DFT results

1. AlCu2 [P-3m1], (10-10) slab, 14.2 Å thin film: EAM (force field) (remark: doubtful: the cells may differ in a second way, such as a distortion that only some of them made, so their differences needn't come from the stated change) surface energy 1.30 J m⁻²
2. YRh2B2C [I4/mmm], (100) surface, 5.6 Å film: SCAN+rVV10 (remark: doubtful: it includes the strain energy of another functional's geometry) surface energy 2.35 J m⁻²
3. RuW2Ta3 [P4/mmm], (110) slab, 4.5 Å thin film: HSEsol (remark: doubtful: it includes the strain energy of another functional's geometry) surface energy 3.35 J m⁻²
4. Y2OS2 [P21/c], (001) surface, 13.4 Å film: r2SCAN meta-GGA surface energy 0.87 J m⁻²
5. Al4MoTi [Imma], (001) slab, 12.1 Å thin film: r2SCAN meta-GGA surface energy 1.73 J m⁻²
6. RuPdAs [F-43m], (110) surface, 10.1 Å film: r2SCAN+SOC (remark: doubtful: it includes the strain energy of another functional's geometry) surface energy 1.48 J m⁻²
7. BiSrBaAt [R3m], (11-20) slab, 5.0 Å thin film: PET-MAD-S 1.6 (machine-learned potential) surface energy 0.41 J m⁻²
8. Cu4Pt2Co [Immm], (100) slab, 6.7 Å thin film: EAM (force field) surface energy 2.43 J m⁻²
9. AlV3 [Fm-3m], (110) slab, 4.2 Å thin film: MS-PBEl (remark: doubtful: it includes the strain energy of another functional's geometry) surface energy 2.27 J m⁻²
10. antifluorite dimagnesium carbide, (110) slab, 7.7 Å thin film: DFT (PBEsol) surface energy 1.42 J m⁻²
11. Pd4Te [Fdd2], (010) slab, 9.9 Å thin film: DFT (PBEsol) surface energy 1.36 J m⁻²
12. Nd2CN2O2 [P-3m1], (11-20) slab, 3.8 Å thin film: MACE-MPA-0 (machine-learned potential) surface energy 0.84 J m⁻²
13. Nb2Mg2O7 [C2/m], (010) slab, 8.7 Å thin film: optPBE-vdW (remark: doubtful: it includes the strain energy of another functional's geometry) surface energy 0.82 J m⁻²
14. Zn3Cd2S5 [C2], (100) slab, 13.2 Å thin film: HSE06 hybrid DFT surface energy 0.86 J m⁻²
15. Al4Ni5Sc [P4/mmm], (110) slab, 8.2 Å thin film: LDA (VWN) (remark: doubtful: it includes the strain energy of another functional's geometry) surface energy 1.79 J m⁻²
16. ScCuSnSe2Te [Cmcm], (010) surface, 13.4 Å film: r2SCAN+SOC (remark: doubtful: it includes the strain energy of another functional's geometry) surface energy 0.14 J m⁻²
17. iridium monoboride [P4/nmm], (100) slab, 12.8 Å thin film: MACE-MPA-0 (machine-learned potential) surface energy 2.17 J m⁻²
18. La3CSb [P63/mmc], (10-10) surface, 6.0 Å film: PET-MAD-S 1.6 (machine-learned potential) surface energy 0.56 J m⁻²
19. Zr8C3N2 [C2/m], (110) slab, 5.6 Å thin film: PET-OMat-S (machine-learned potential) surface energy 1.69 J m⁻²
20. samarium niobate [C2/c], (010) slab, 5.5 Å thin film: r2SCAN meta-GGA surface energy 1.13 J m⁻²
21. InNbS2 [P-6m2], (11-20) slab, 6.6 Å thin film: DFT (PBEsol) surface energy 1.20 J m⁻²
22. NiK3O2 [P42/mnm], (100) slab, 9.0 Å thin film: DFT (PBEsol) surface energy 0.52 J m⁻²
23. Ga3Sr2 [Cmcm], (001) slab, 4.3 Å thin film: r2SCAN meta-GGA surface energy 0.76 J m⁻²
24. VTiO4 [Pmc21], (110) slab, 10.4 Å thin film: r2SCAN meta-GGA surface energy 0.50 J m⁻²